Calculated properties

With GGA-PBEsol, we obtain for RuRh2CoAl4 [P4mm] (biaxially strained by -0.75% in the (001) plane) a lattice constant a of 2.920 angstrom, a cell length c of 11.80 angstrom, a D_calc of 7.817 g/cc, a ⟨dNN⟩ of 2.519 angstrom, a shortest Co–X distance (X in the first shell) of 2.465 angstrom and a longest Co bond length in the first coordination shell of 2.507 angstrom. With GGA-PBEsol, we obtain for AuAgCd2 [Fm-3m] (remark: without LO-TO splitting) a highest phonon wavenumber at q = 0 (without LO–TO splitting) of 133 cm-1. With GW (G0W0 from PBE), we obtain for GeSiO4 [I-4] (+2.25% biaxial strain in the (001) plane) a calculated energy gap of 7.46 eV. Calculations on ReMo3S4Te4 [P3m1] with rVV10 yield a D_calc of 7.005 g/cc, a ⟨dNN⟩ of 2.582 angstrom, a lattice constant a of 3.370 angstrom, a cell length c of 26.82 angstrom and a ⟨dNN⟩ (Re site, 6-fold coordination) of 2.752 angstrom. With SevenNet-0 (machine-learned potential), we obtain for Cd2SeTe [R3m] (biaxially strained by -1.2% in the (0001) plane) an average volume per atom of 32.7 A^3/atom. With AM05, we obtain for Ir7Ge2Si2 [P3m1] a density of states within about 0.4 eV of the Fermi energy of 0.529 states/eV per atom. With GGA-PBEsol, we obtain for Na3PaF8 [I4/mmm] (+2.4% uniaxial strain along [001]) a lowest zone-centre optic mode frequency (negative when imaginary) of 41.84 cm-1, a direction-averaged optical dielectric constant of 2.253, a polarization-averaged long-wavelength refractive index of 1.501 and an optical anisotropy Δn (ne − no) of -0.011. With DFT-LDA, we obtain for CoSi [P63/mmc] (starting from the NiAs-type structure) an average volume per atom of 11.8 A^3/atom. Calculations on an atomically thin sheet of C with PET-OMAD-S (machine-learned potential) yield a lowest zone-centre optic mode frequency (negative when imaginary) of 873.9 cm-1. With GGA-PBEsol, we obtain for Cd2Zn2Se2TeS [P3m1] a bulk elastic modulus of 54 GPa. With BLYP, we obtain for W2V2Se3Te5 [P3m1] (on the lattice of W2Mo2Se3Te5) a density of states within about 0.4 eV of the Fermi energy of 0.340 states/eV per atom, a spin polarization around the Fermi energy of -20.19 % and a highest spin magnetic moment among all atomic sites of 1.014 Bohr magnetons. With PBE+D3(BJ), we obtain for InGa3TeSe3 [P3m1] an average volume per atom of 27.0 A^3/atom. With optB88-vdW, we obtain for Sc2FeAl3 [R-3m] (remark: doubtful: it includes the strain energy of another functional's geometry) a formation enthalpy of -0.48 eV per atom. With r²SCAN, we obtain for In2Al2PAs3 [R3m] (-1.6% biaxial strain in the (11-20) plane) a calculated energy gap of 0.00 eV. Calculations on SnSi3O8 [Fmm2] with MACE-MPA-0 (machine-learned potential) yield a formation enthalpy of -2.55 eV per atom. Calculations on Li4SnH4 [I4/m] with GGA-PBE yield a density of states within about 0.2 eV of the Fermi energy of 0.159 states/eV per atom.